Computed values

PET-OMAD-S (machine-learned potential) gives MoPd3Se6Te2 (P1, triclinic) a heat of formation of -0.30 eV/atom.
rev-vdW-DF2 predicts that Sn5Te7 (P-3m1, trigonal) has a heat of formation of -0.23 eV/atom.
DFT (PBEsol) gives BaCaO6Sn2 (P4/mmm, tetragonal) a heat of formation of -2.24 eV/atom.
DFT-LDA gives AgLi3Lu4Se8 (P-3m1, trigonal) a heat of formation of -1.53 eV/atom.
AM05 predicts that C2GaGeW4 (P-6m2, hexagonal) has a heat of formation of 0.06 eV/atom.
MACE-MPA-0 (machine-learned potential) predicts that BaSrCaRuO6 (F-43m) (remark: not the ground state) has a heat of formation of -2.30 eV/atom.
r2SCAN meta-GGA gives Al2Mn (P4/mmm, tetragonal) a heat of formation of -0.16 eV/atom.
PET-OMat-S (machine-learned potential) gives GeNbTa (P-62m, hexagonal) a heat of formation of -0.32 eV/atom.
WC predicts that Mg2N3Ta (Cmce, orthorhombic) (remark: doubtful: it includes the strain energy of another functional's geometry) has a heat of formation of -1.10 eV/atom.
OFR2 gives TaMo2Se6 (Cm) (remark: doubtful: it includes the strain energy of another functional's geometry) a heat of formation of -0.78 eV/atom.
r2SCAN meta-GGA gives AlGePd2 (P21/c, monoclinic) a heat of formation of -0.61 eV/atom.
MS2 gives Cl6Cs2HgPb (Fm-3m, cubic) (remark: doubtful: it includes the strain energy of another functional's geometry) a heat of formation of -1.43 eV/atom.